Computed values

Within HSE06 hybrid DFT, Y$_{4}$InSnC$_{2}$ in P-6m2 (remark: doubtful: it includes the strain energy of another functional's geometry) is found to have a heat of formation of -0.61 eV atom⁻¹.
Within HSE06 hybrid DFT, a neutral Hg monovacancy (VHg) in mercury(I) tungstate in C2/c (28-atom cell) is found to have a theoretical max. energy gap near E$_{F}$ of 2.232 eV and a theoretical highest occupied to lowest unoccupied eigenvalue gap of 2.232 eV.